DFT results

At the r2SCAN+U level, monoclinic MnO5SiV (Cc) shows a largest local moment of 4.24 μ_B, a magnetization of 0.82 T and a min(E_non-FM) − EFM of 2 meV per magnetic atom. At the r2SCAN+rVV10 level, cubic BrCl2Cs (Pa-3) shows a mean atomic volume of 36.5 Å³/atom. According to r2SCAN+U, trigonal F2V (P-31m) has a formation energy per atom of -2.98 eV/atom. According to r²SCAN, monoclinic ordered FeSe1.5S0.5 (P21) has a modulus of rigidity of 114 GPa and a modulus of elasticity in tension of 264 GPa. According to r²SCAN, tetragonal Co6MgP4 (I4/mmm) has a compression modulus of 203 GPa. As measured, CuI (zincblende, F-43m) has a density of 5.65 g/cm³. At the r2SCAN+D3 level, trigonal CuI (P3m1) shows a ρ of 6.05 g/cm^3. At the GGA-PBE level, EuRe4Si2 (Cmmm) shows a compression modulus of 157 GPa. According to DD-r2SCANH with spin-orbit coupling, tetragonal Hf2O6Zr (P42/nmc) has a theoretical band gap of 6.79 eV. At the r2SCAN+rVV10 level, MnSbS2Cl (Pnma) shows a min(E_non-FM) − EFM of -67.3 meV per magnetic atom. According to HSE, Li2Ga2O(BO3)2 (C2) has a theoretical direct band gap of 5.86 eV, a ρ of 3.02 g/cm^3 and a formation energy ΔEcp relative to the most competing phases of 21 meV/atom. At the DD-r2SCANH with spin-orbit coupling level, trigonal AuCs3O3Sn2 (P-3m1) shows an offset of the lowest direct gap above the band gap computed with DD-r²SCANH of 0.00 eV. According to HSE, cotunnite-type MnF2 (Pnma) has a HSE06 band gap reduction on ferromagnetic spin alignment of 0.69 eV and an Eg (HSE06, FM) of 4.80 eV.